Relaxed structures from a DFT study of these cases, among others:
- the reaction Co* + F* + Hacac(g) → Co(acac)* + HF(g) at a top Co atom (originally bonded to 5 F) on CoF2(110)
- the reaction Co(acac)* + F* → Co vacancy + CoF(acac)(g) at a top Co atom (originally bonded to 5 F) on CoF2(110)
- the reaction Co* + 2 F* → Co vacancy + CoF2(g) at a top Co atom (originally bonded to 5 F) on CoF2(110)
- the reaction Co* + 2 F* + Hacac(g) → Co vacancy + CoF(acac)(g) + HF(g) at a top Co atom (originally bonded to 5 F) on CoF2(110)
- the vacancy left by removing a top Co atom (originally bonded to 5 F) and 2 F on CoF2(110)
- the etch reaction CoF2(s) + Hacac(g) → CoF(acac)(g) + HF(g) of bulk CoF2 (P42/mnm)
- the reaction Co* + F* + Sn(acac)2(g) → Co(acac)* + SnF(acac)(g) at a top Co atom (originally bonded to 5 F) on CoF2(110)
- the reaction Co* + 2 F* + Sn(acac)2(g) → Co vacancy + CoF(acac)(g) + SnF(acac)(g) at a top Co atom (originally bonded to 5 F) on CoF2(110)

They can include metastable forms and reference structures, such as a clean host or a free molecule. Learned potentials proposed many of the starting structures, and made any amorphous part.

A slab (C5Co36F71H7O2), relaxed in r2SCAN+rVV10 with the first 30 atoms held:
121
Lattice="11.5765 0 0 -4.1447 10.8092 0 0 0 27.5" pbc="T T F"
F 0.19 0.276 6.003
F 9.145 2.075 6.001
F 6.523 3.876 6
F 3.904 5.678 6.001
F 1.286 7.481 6.003
F -1.335 9.284 6.003
F 6.504 1.039 6.898
F 3.883 2.842 6.898
F 1.262 4.644 6.903
F -1.357 6.446 6.908
F 7.601 8.246 6.908
F 4.981 10.047 6.903
Co 10.297 0.946 7.121
Co 7.676 2.747 7.12
Co 5.057 4.548 7.12
Co 2.437 6.349 7.122
Co -0.183 8.152 7.122
Co -2.804 9.954 7.122
Co 4.515 0.954 7.244
Co 1.894 2.757 7.248
Co 2.992 9.961 7.248
F 2.507 0.842 7.344
F -0.114 2.643 7.347
F 8.842 4.444 7.35
Co -0.726 4.559 7.258
F 6.224 6.244 7.349
Co 8.232 6.361 7.263
F 3.605 8.045 7.347
Co 5.613 8.161 7.257
F 0.984 9.848 7.343
F 8.848 1.649 8.494
F 6.229 3.448 8.496
F 3.613 5.249 8.494
F 0.989 7.058 8.493
F -1.626 8.86 8.5
F 7.332 10.657 8.492
F 4.539 0.989 9.214
F 1.929 2.789 9.211
F -0.714 4.611 9.22
F 8.256 6.395 9.24
F 5.657 8.19 9.219
F 3.01 10.005 9.21
F 2.037 0.149 10.39
F -0.584 1.949 10.354
F 8.368 3.755 10.384
F 5.751 5.554 10.385
F 3.125 7.359 10.354
F 0.506 9.161 10.39
Co 3.16 1.786 10.481
Co 8.946 1.785 10.488
Co 0.54 3.586 10.459
Co 6.325 3.586 10.491
Co 3.705 5.389 10.488
Co 9.484 5.396 10.529
Co 1.084 7.183 10.483
Co 6.883 7.184 10.529
Co -1.541 8.984 10.493
Co 4.251 8.994 10.458
Co 1.632 10.796 10.481
Co 7.415 10.79 10.483
F 6.901 1.615 10.605
F 4.278 3.418 10.605
F 1.661 5.219 10.589
F -0.955 7.026 10.61
F 7.998 8.83 10.609
F 5.375 10.626 10.589
F -0.814 4.367 11.737
F 5.464 8.009 11.736
F 4.407 0.797 11.769
F 1.788 2.598 11.757
F 8.132 6.214 11.829
F 2.882 9.805 11.756
F 0.065 0.139 12.475
F 9.031 1.879 12.478
F 6.378 3.664 12.479
F 3.761 5.501 12.479
F 1.202 7.316 12.475
F -1.465 9.093 12.502
F -1.288 6.37 13.589
F 7.504 8.285 13.588
Co 4.473 0.893 13.723
F 6.479 0.977 13.724
Co 1.826 2.658 13.713
F 3.832 2.796 13.725
Co -0.789 4.442 13.693
F 1.232 4.59 13.704
Co 5.525 8.06 13.692
Co 2.925 9.864 13.712
F 4.941 10 13.701
Co 8.211 6.33 13.833
Co -0.214 8.061 13.819
Co -2.878 9.891 13.819
Co 10.244 0.871 13.872
Co 7.64 2.695 13.863
F 8.827 4.345 13.91
Co 5.021 4.495 13.862
F 6.137 6.194 13.907
Co 2.387 6.273 13.873
F 2.474 0.765 14.016
F 0.925 9.791 14.015
F -0.144 2.572 14.056
F 3.549 7.993 14.055
F 8.867 1.673 15.02
F 6.204 3.412 15.009
F 3.63 5.277 15.021
F 1.041 7.151 15.027
F 7.399 10.737 15.026
O -1.664 8.802 15.053
O 8.34 6.527 15.714
C -1.59 8.913 16.352
H 2.95 0.184 16.475
H 0.244 9.964 16.496
C 8.584 6.908 16.881
C -0.78 10.06 16.869
C -2.208 8.044 17.222
H 7.386 5.294 17.602
C 8.007 6.091 18.003
H -0.762 10.109 17.955
H -2.085 8.234 18.28
H 8.814 5.661 18.601
H 7.419 6.725 18.67

A slab (C5Co36F71H7O2), relaxed in r2SCAN+rVV10 with the first 30 atoms held:
121
Lattice="11.5765 0 0 -4.1447 10.8092 0 0 0 27.5" pbc="T T F"
F 0.19 0.276 6.003
F 9.145 2.075 6.001
F 6.523 3.876 6
F 3.904 5.678 6.001
F 1.286 7.481 6.003
F -1.335 9.284 6.003
F 6.504 1.039 6.898
F 3.883 2.842 6.898
F 1.262 4.644 6.903
F -1.357 6.446 6.908
F 7.601 8.246 6.908
F 4.981 10.047 6.903
Co 10.297 0.946 7.121
Co 7.676 2.747 7.12
Co 5.057 4.548 7.12
Co 2.437 6.349 7.122
Co -0.183 8.152 7.122
Co -2.804 9.954 7.122
Co 4.515 0.954 7.244
Co 1.894 2.757 7.248
Co 2.992 9.961 7.248
F 2.507 0.842 7.344
F -0.114 2.643 7.347
F 8.842 4.444 7.35
Co -0.726 4.559 7.258
F 6.224 6.244 7.349
Co 8.232 6.361 7.263
F 3.605 8.045 7.347
Co 5.613 8.161 7.257
F 0.984 9.848 7.343
F 8.851 1.654 8.491
F 6.235 3.455 8.496
F 3.617 5.253 8.492
F 0.996 7.065 8.499
F -1.621 8.866 8.503
F 7.337 10.664 8.497
F 4.537 0.985 9.213
F 1.925 2.782 9.211
F -0.726 4.595 9.22
F 8.245 6.376 9.24
F 5.646 8.174 9.22
F 3.005 9.999 9.211
F 2.04 0.157 10.405
F -0.577 1.95 10.381
F 8.372 3.751 10.415
F 5.746 5.555 10.413
F 3.125 7.365 10.384
F 0.514 9.167 10.406
Co 3.165 1.789 10.483
Co 8.952 1.78 10.478
Co 0.545 3.586 10.46
Co 6.326 3.588 10.486
Co 3.698 5.392 10.48
Co 9.487 5.396 10.53
Co 1.079 7.19 10.496
Co 6.884 7.185 10.53
Co -1.537 8.987 10.503
Co 4.251 8.998 10.46
Co 1.635 10.802 10.483
Co 7.424 10.786 10.495
F 6.904 1.622 10.588
F 4.283 3.422 10.588
F 1.657 5.224 10.565
F -0.96 7.026 10.598
F 8.002 8.823 10.596
F 5.382 10.623 10.564
F -0.777 4.408 11.74
F 5.492 8.058 11.74
F 4.438 0.84 11.776
F 1.821 2.636 11.769
F 8.145 6.23 11.826
F 2.909 9.851 11.768
F 0.044 0.067 12.488
F 9.001 1.787 12.468
F 6.353 3.629 12.486
F 3.688 5.438 12.47
F 1.147 7.272 12.489
F -1.457 9.102 12.494
Co 4.449 0.856 13.731
Co 1.878 2.714 13.724
F 8.896 4.303 13.721
Co -0.716 4.532 13.693
F 6.074 6.242 13.72
F -1.344 6.412 13.747
Co 5.588 8.16 13.693
F 7.567 8.243 13.749
Co 2.96 9.928 13.724
F 6.464 1.043 13.832
Co 7.685 2.706 13.8
F 3.902 2.805 13.837
Co 5.017 4.541 13.806
F 1.275 4.619 13.845
Co 8.16 6.252 13.837
F 4.955 10.052 13.846
Co 10.287 0.926 13.889
F -0.124 2.604 13.931
Co 2.423 6.333 13.89
F 3.576 8.024 13.931
Co -0.223 8.094 13.887
Co -2.841 9.893 13.888
F 2.467 0.814 13.976
F 0.975 9.799 13.978
F 8.882 1.738 15.026
O 6.458 3.78 15.04
F 3.681 5.313 15.028
F 1.07 7.158 15.044
F -1.499 9.041 15.044
F 7.399 10.769 15.043
O 8.058 6.093 15.726
C 6.406 3.667 16.338
H 6.037 1.583 16.46
H 4.583 2.595 16.478
C 5.608 2.51 16.854
C 7.82 5.674 16.882
C 7.036 4.531 17.205
H -2.637 7.326 17.642
H 5.585 2.457 17.94
C 8.424 6.447 18.021
H 6.927 4.325 18.262
H 9.13 5.813 18.563
H 7.651 6.743 18.733

A slab (C5Co36F71H7O2), relaxed in r2SCAN+rVV10 with the first 30 atoms held:
121
Lattice="11.5765 0 0 -4.1447 10.8092 0 0 0 27.5" pbc="T T F"
F 0.19 0.276 6.003
F 9.145 2.075 6.001
F 6.523 3.876 6
F 3.904 5.678 6.001
F 1.286 7.481 6.003
F -1.335 9.284 6.003
F 6.504 1.039 6.898
F 3.883 2.842 6.898
F 1.262 4.644 6.903
F -1.357 6.446 6.908
F 7.601 8.246 6.908
F 4.981 10.047 6.903
Co 10.297 0.946 7.121
Co 7.676 2.747 7.12
Co 5.057 4.548 7.12
Co 2.437 6.349 7.122
Co -0.183 8.152 7.122
Co -2.804 9.954 7.122
Co 4.515 0.954 7.244
Co 1.894 2.757 7.248
Co 2.992 9.961 7.248
F 2.507 0.842 7.344
F -0.114 2.643 7.347
F 8.842 4.444 7.35
Co -0.726 4.559 7.258
F 6.224 6.244 7.349
Co 8.232 6.361 7.263
F 3.605 8.045 7.347
Co 5.613 8.161 7.257
F 0.984 9.848 7.343
F 8.852 1.64 8.5
F 6.226 3.44 8.492
F 3.608 5.238 8.488
F 0.973 7.039 8.483
F -1.625 8.856 8.481
F 7.33 10.676 8.498
F 4.534 0.993 9.213
F 1.914 2.789 9.217
F -0.709 4.594 9.226
F 8.247 6.398 9.242
F 5.667 8.186 9.224
F 3.02 10.022 9.206
F 3.105 7.349 10.307
F 0.511 9.152 10.346
F 2.025 0.156 10.387
F -0.591 1.944 10.39
F 8.37 3.73 10.356
F 5.751 5.548 10.377
Co 4.237 8.979 10.442
Co 3.154 1.788 10.482
Co 8.939 1.771 10.497
Co 0.53 3.583 10.485
Co 6.326 3.583 10.483
Co 3.704 5.389 10.477
Co 9.484 5.374 10.509
Co 1.075 7.175 10.471
F 8 8.834 10.523
Co -1.538 8.983 10.458
Co 1.624 10.792 10.475
Co 7.413 10.788 10.494
F 6.899 1.608 10.615
F 4.277 3.415 10.605
F 1.653 5.212 10.592
F -0.963 7.016 10.618
Co 6.887 7.18 10.574
F 5.376 10.612 10.633
F 5.361 7.931 11.725
F 2.869 9.791 11.742
F 4.398 0.789 11.762
F 1.777 2.593 11.768
F -0.831 4.378 11.782
F 8.137 6.091 11.816
F -1.397 9.136 12.436
F 0.063 0.155 12.525
F 9.039 1.929 12.501
F 6.386 3.66 12.472
F 3.72 5.461 12.465
F 1.204 7.303 12.466
F 7.553 8.277 13.097
Co 4.43 0.834 13.718
F 6.459 0.974 13.719
Co 1.816 2.671 13.721
F 3.827 2.746 13.712
Co -0.831 4.485 13.738
F 1.186 4.577 13.727
F -1.391 6.413 13.745
Co 5.626 8.116 13.67
Co 2.936 9.858 13.695
F 4.944 10.021 13.666
Co 4.989 4.468 13.828
F 6.089 6.189 13.801
Co 8.112 6.374 13.828
Co -0.197 8.068 13.802
Co -2.861 9.799 13.761
Co 10.239 0.874 13.875
Co 7.62 2.698 13.863
Co 2.404 6.28 13.869
F 2.408 0.754 14.031
F 3.595 7.988 14.027
F 0.951 9.768 14.005
F -0.179 2.56 14.096
F 8.778 4.401 14.072
F -1.552 8.938 14.944
F 8.832 1.618 15.025
F 6.195 3.434 14.999
F 3.568 5.175 14.998
F 0.983 7.032 15.003
O 7.231 10.368 15.063
O 7.647 7.496 15.446
C 7.352 10.306 16.362
C 8.14 7.922 16.53
H 10.124 1.045 16.836
H 0.221 1.561 16.77
H -1.538 7.073 16.764
C 11.143 0.747 17.099
C 7.828 9.202 17.052
H 8.715 5.992 17.228
C -2.505 7.022 17.275
H -3.518 9.362 18.097
H 11.227 0.632 18.177
H -2.36 7.328 18.309
